Within r2SCAN, HfZrO4 [P21/c] (remark: doubtful: it includes the strain energy of another functional's geometry) is found to have an E_form of -3.81 eV per atom.
Within LDA, a sheet of MoTe2 [P21/m] (1 layer) is found to have a N(E) within ~0.2 eV of EF of 0.270 states/eV per atom.
SrZn2AsSb [P3m1] was studied in MACE-MPA-0 (machine-learned potential), where its E_form equals -0.56 eV per atom.
Within GFN1-xTB (tight binding), Co2NiRuSi8 [I4/mmm] is found to have an arithmetic mean of the Voigt and Reuss shear moduli of 23.72 GPa, a Young's modulus E in the Hill approximation of 67.20 GPa and a highest Γ-point phonon frequency of the simulation cell of 404.5 cm⁻¹.
Within PBE, HfZrSe2Te2 [Pm] is found to have a N(E) within ~0.2 eV of EF of 0.203 states/eV per atom.
Within r²SCAN+rVV10, the N_O defect (1-fold site) in Pb2CuTeO6 [I4/m] (1 in 30) is found to have a net μ_spin per cell of 6 Bohr magnetons and a maximum spin magnetic moment on a single atom of 0.693 Bohr magnetons.
Within PBEsol, the (11-20) surface plane of GeSi4C [P3m1] (7.2 Å film) is found to have an E_vac − EF of 4.83 eV.
Within PBEsol, a neutral Ga vacancy in Ga2AlN3 [I-4m2] (30-atom cell, from the pure elements) is found to have an E_form of 7.57 eV.
The I_Se defect (next to 3 Mo) in TiMoSe4 [P-6m2] (1 in 16) was studied in PBE+D3(BJ), where its N(E) within ~0.4 eV of EF equals 0.273 states/eV per atom.
Ge [Ia-3] was studied in PW91, where its N(E) within ~0.2 eV of EF equals 0.190 states/eV per atom.
Within PBEsol, CoPtCu [P3m1] is found to have a magnetic moment per atom of 0.64 μ_B/atom.
Within PBE0@PBE, the (11-20) surface plane of ordered Rb0.5K0.5Cl [R-3m] (6.8 Å film) is found to have a calculated VBM–CBM gap of 6.07 eV.